Computed values

Within DD-RSH-CAM, sulfur-site antimony in Zn₄SeS₃ (P-43m) (ordered alloy) (remark: this charge state isn't settled) is found to have a d_min(Sb–S), q = +5 of 2.48 Å, a Sb off-site displacement, q = +5 of 1.86 Å, a d_min(Sb–Se), q = +2 of 2.71 Å, a Sb off-site displacement, q = +2 of 0.44 Å, a d_min(Sb–Zn), q = +1 of 2.68 Å and a Sb off-site displacement, q = +1 of 0.00 Å.
Within HSE06, a N_3≡Si configuration, Si substituting for the dangling-bond Ga, near the interface of SiO₂ on the polar Al₀.₂₅Ga₀.₇₅N faces (cation-polar (0001) Al₀.₂₅Ga₀.₇₅N/SiO₂ interface #1, site 0.5 Å into Al₀.₂₅Ga₀.₇₅N) (remark: one site in one model; a metastable level; the carrier is trapped on other atoms nearby; this method missed its lab check) is found to have an Et − Ev (0/-1), Al₀.₂₅Ga₀.₇₅N of 3.63 eV.
A Zn atom (neighbours O at 1.93 and 1.96 Å; H at 1.62 Å; nearest metal Ga at 2.65 Å; 1.59 Å from the defect) at an O vacancy with one H 2.4 Å away (charge -1; as H on metal; the missing O was bonded to 1 Ga and 2 Zn; the metals nearest to the vacant site are Zn at 1.5 Å, Ga at 1.6 Å, Zn at 1.6 Å, Zn at 3.5 Å and Ga at 3.6 Å) in low-density non-crystalline InGaZnO₄ (mass density 5.24 g/cm³) was studied in r²SCAN (remark: such values missed their lab check; a learned potential made the glass; metals trap two of the electrons, and in HSE06 such forms are almost never as stable as charge +1), where its ⁶⁷Zn quadrupole coupling C_Q (eQV_zz/h) equals 16.9 MHz and its quadrupole asymmetry parameter η equals 0.70.
Within r2SCAN on r2SCAN+rVV10 geometries, a surface Cu atom (bonded to 9 Cu, and to Mo of the adsorbate; level with the adsorbate-free surface's top heavy atom) beside the adsorbed product of the step MoCl4* → MoCl3* + Cl* (earlier: MoCl5 dissociates at its bond to Cl) on bare Cu(111) (coverage 1.14 per nm²) (remark: the product may have lower forms) is found to have a ground-state partial charge on Cu from Bader analysis of -0.03 e and a Q_Bader of Cu (final state, incl. core-hole charge) of 0.46 e.
A pair made of a substitutional sulfur atom and a substitutional zinc atom in Si (net magnetization 1 μB (q = +1), 0 μB (q = 0)) was studied in HSE06 (remark: from an extrapolated curve; such values missed their lab check), where its structural relaxation energy of the q = +1 state from the atomic positions of the q = 0 state equals 0.12 eV and its Huang–Rhys factor in charge state +1, starting from the geometry of charge state 0 equals 5.0.
Within transition-state theory on ωB97M-V//PBE0-D3(BJ), the gas-phase reaction Fe(iPr-amd)3 + H2O → Fe(OH)(iPr-amd)2 + HiPr-amd (iPr-amd: N,N'-diisopropylacetamidinato) (remark: not checked against measurements; a ground state's spin is unsure; the barrier from the reactants' complex may be much higher) is found to have a log10 k_eff (s⁻¹) per molecule at 100 Pa co-reactant pressure and 300 °C of -2.6 and a log10 k_eff (s⁻¹) per molecule at 100 Pa co-reactant pressure and 400 °C of -2.0.
Within PBEsol, La-doped polar orthorhombic ZrO₂ (Pca2₁) with La on 6.25% of cation sites and charge-compensating vacancies on 1.56% of O sites (ε = -1% (biaxial), (001) film, Zr₃₀La₂O₆₃ SQS supercell, uniform P reversal, spacer and polar layers trading places) (remark: the same calculation in r2SCAN+rVV10 missed its lab check; real films switch at far lower fields) is found to have an intrinsic coercive field from the maximum slope of the switching path, forward of 8.0 MV/cm and an intrinsic Ec from the steepest slope of the path (backward) of 1.9 MV/cm.
Within r²SCAN, beryllium interstitial at the B-core 90-degree Shockley partial in BAs (F-43m) (Burgers vector 1/6⟨112⟩, line along ⟨110⟩, glide plane (111), core structure: glide set, with the double-period reconstruction, one defect per 13.5 Å of line) is found to have a nearest-neighbor distance of Be at the dislocation core, charge state +2 of 1.98 Å, a Löwdin Q(Be), core site, charge state +2 of 1.55 e, a distance of the lowest-energy site from the dislocation core centre, charge state +2 of 1.0 Å and an excess Voronoi cell volume in the defect-free core at its preferred segregation site (charge state +2) of -0.8 %.
Within harmonic transition-state theory on rev-vdW-DF2, decomposition of adsorbed RhCl(PF₃)₂ to adsorbed RhCl(PF₃) and adsorbed PF₃ on Rh(211) with 5.6 preadsorbed Cl atoms per nm² (simulation cell of 1.78 nm² in the surface plane) (remark: this method missed its lab check on clean surfaces' barriers; a bond is so stretched that an adsorbate may be little more than its pieces; an adsorbed state may be short-lived; it may split as it lands; may be too fast, as any rise to the separated fragments isn't counted) is found to have a log10 of the rate constant of the forward reaction in s⁻¹ at 200 °C of 11.6, a log10 of the rate constant of the forward reaction in s⁻¹ at 300 °C of 11.7 and a log10 of the rate constant of the forward reaction in s⁻¹ at 400 °C of 11.7.
Within PBEsol, the band of the skeletal bend at N bonded to two C and Ru (mixed with the skeletal bend at Ru bonded to N and 9 Ru; one mode per cell) at the reacting site after the step SiH3(NiPr2) → SiH3* + NiPr2* on adsorbate-free Ru(0001) (lateral cell size 1.0 nm²) (remark: not checked against measurements; the product may have lower forms) is found to have an integrated IR absorption intensity per cell, polarised along the surface normal of 1.0 km/mol.
Within PBEsol ΔSCF on r2SCAN geometries, a pair made of hafnium-site tin and hafnium-site zirconium in monoclinic HfO₂ (P2₁/c) (charge 0, atom: O with 1 Sn at 2.05 Å, 1 Zr at 2.07 Å and 1 Hf at 2.13 Å, 2.0 Å from the defect) (remark: such values missed their lab check) is found to have a ΔEB(O 1s) relative to the same site in the perfect lattice of 0.01 eV and an O 1s core-level shift with respect to the site-averaged pristine bulk value of -0.22 eV.
Within r²SCAN, O interstitial in amorphous Ga-Zn-O (Ga:Zn = 1:2) (where the defect of charge 0 is a peroxide species, first O coordinated to Ga at 1.89 Å and Zn at 1.98 Å, second to Zn at 1.96 and 1.98 Å) (remark: a learned potential made the glass; not checked against measurements, and a related check on crystals missed; a single hole may be bound too weakly; one site in one model; includes a lasting rearrangement of the glass; a lower form of another sort isn't counted) is found to have an effective U of the defect of -0.22 eV.
Within DD-PBE0 on r2SCAN geometries, interstitial Nb in amorphous Si₃N₄ (in charge state +3, EF = (E_VBM + E_CBM)/2, averaged over the most favourable site per cell) (remark: not checked against measurements; a learned potential made the glass; the guest binds to a flaw of the glass in some cells) is found to have an E_sol (ref. free Nb atom) of -3.69 eV.
Within RPBE//rev-vdW-DF2, the reaction TiCpCl3* + Si* → TiCpCl2* + SiCl* on Si-terminated C54-TiSi2(111) precovered with 8.8 Si per nm² (simulation cell of 1.82 nm² in the surface plane) (remark: the saddle has no imaginary mode on a rigid slab; the surface itself rearranges; the search may have missed a lower arrangement of the layer; the clean surface's cell may differ in width; the clean surface's value is doubtful) is found to have a ΔEa,app (covered − clean), with gas-phase reference states of 0.46 eV.
The band of the antisymmetric Si-O stretch of O bonded to two Si (mixed with the rock of CH3 bonded to N; one mode per cell) at the reacting site after the step O-SiMe3* + SiH(NMe2)3 → O-SiH(NMe2)2* + SiMe3(NMe2) (earlier: SiMe3(NMe2) binds at O-H and loses NMe2 as HNMe2) on α-cristobalite SiO₂(101) with a single-silanol density of 4.9 nm⁻² (lateral cell size 1.6 nm²) was studied in PBEsol (remark: such values missed their lab check in r2SCAN+rVV10; the product may have lower forms), where its harmonic frequency ω equals 1085 1/cm.
Within r²SCAN, an O atom (bonded to 3 Ga; 3.07 Å from the defect) at an O vacancy holding one H (charge -1; as H on metal; the missing O was bonded to 1 In and 2 Ga; nearest metals In at 1.8 Å, Ga at 2.0 Å, Ga at 2.2 Å, Ga at 3.3 Å and Ga at 3.5 Å) in amorphous In-Ga oxide (In:Ga = 1:5) (remark: not checked against measurements; a learned potential made the glass; metals trap two of the electrons, and in HSE06 such forms are almost never as stable as charge +1; without the cell's charged background, about 0.2 eV higher per unit of positive charge; with the core hole its sign may differ) is found to have an O 1s binding energy shift without final-state effects, relative to the O average in the defect-free film of 0.49 eV and a defect-induced initial-state shift in the O 1s binding energy of the same atom of 0.16 eV.
An ordered monolayer of the alcohol C18H38O (R-OH → RO* + ½ H2, R = octadecyl) on pristine NiAl(110) (molecular coverage 4.33 nm⁻², 1 per periodic cell) was studied in BEEF-vdW on rev-vdW-DF2 geometries (remark: not checked against measurements), where its grafting energy per molecule from the vapour onto the ungrafted surface (favourable when negative) equals -1.90 eV and its work function of the unfunctionalized surface equals 4.90 eV.
Within r2SCAN+rVV10, Hf₀.₅Zr₀.₅O₂ (polar orthorhombic, No. 29) doped with Ba and W on 6.25% and 6.25% of the cation sites respectively (no applied stress, random alloy modelled by one Hf₁₄Zr₁₄Ba₂W₂O₆₄ SQS, single-domain, axis convention: 1 the longest axis, 3 parallel to P on the fluorite-referenced branch) (remark: not checked against measurements) is found to have a substrate-clamped piezoelectric response d33,f along c of -7.10 pm/V.
Within harmonic transition-state theory on rev-vdW-DF2, the loss of one H atom from adsorbed HfH(NH₂)Cl to the Hf/N-terminated HfN(100) surface, leaving Hf(NH₂)Cl* and H* (remark: this method missed its lab check on barriers) is found to have a log10 of the rate constant of the forward reaction in s⁻¹ at 200 °C of 5.9, a log10 of the rate constant of the forward reaction in s⁻¹ at 300 °C of 7.2, a log10 of the rate constant of the forward reaction in s⁻¹ at 400 °C of 8.1 and a log10 of the backward rate constant in site⁻¹ s⁻¹ at 300 °C and unit coverages of 9.8.
Within RPBE, ordered Ge-for-Ga substitution (1 per 8 Ga sites) in GaAs (F-43m) (F-43m Ga₇GeAs₈ cell, zero net charge, (111)[11-2] shear deformation with all other strains free to relax) is found to have a shear stress based on instantaneous area at a shear strain γ of 1.4% of 0.34 GPa, a shear stress based on instantaneous area at a shear strain γ of 3.5% of 0.82 GPa, a shear stress based on instantaneous area at a shear strain γ of 7% of 1.54 GPa, a shear stress based on instantaneous area at a shear strain γ of 10.5% of 2.16 GPa, a shear stress based on instantaneous area at a shear strain γ of 14% of 2.66 GPa and a shear stress based on instantaneous area at a shear strain γ of 17.5% of 3.10 GPa.
Within r²SCAN, vacancy-assisted copper migration in NbSi₂ (P6₂22) (substituting for Nb, as a complex with a vacant Nb site) (remark: this method missed its lab check; an upper bound) is found to have an activation energy for diffusion with a frozen-in vacancy concentration of 4.34 eV.
Within PBEsol ΔSCF on r2SCAN+rVV10 geometries, a Br atom (bonded to Si and Co of the surface; one of 2 alike) of reacted SiBr4 (split into Br2Si (on Co and Si) and 2 × Br (on Co and Si)) on bare CoSi2(111), ending in a Si-Co-Si trilayer (coverage 0.91 per nm²) (remark: its lab check passed, but had no case like this; other products may be lower) is found to have a Br 3d5/2 BE (vs. EF, one-point calibration to experiment) of 69.01 eV.
Diffusion of interstitial cadmium in ZrN (Fm-3m) was studied in r²SCAN, where its Bader charge of Cd in the lowest-energy configuration equals -0.80 e, its magnetic moment of Cd in the lowest-energy state equals 0 Bohr magnetons, its ΔV_rel (ground state) equals 28.8 Å3, its minimum Cd-N distance in the ground state equals 2.05 Å and its minimum Cd-Zr distance in the ground state equals 2.49 Å.
N on O's site in Cu2O (Pn-3m) (net spin 1 μB at charge 0 and 0 μB at charge -1) was studied in HISS (remark: such values missed their lab check), where its emission linewidth at 0 K for electron capture by the 0 charge state equals 0.14 eV.